DFT results

formula	space group	method	V/N [Å³ per atom]
Hg2PbS3	P-3m1	PBEsol	21.9
monoclinic MnRh2TeO8	P2/m, no. 10	r2SCAN	10.5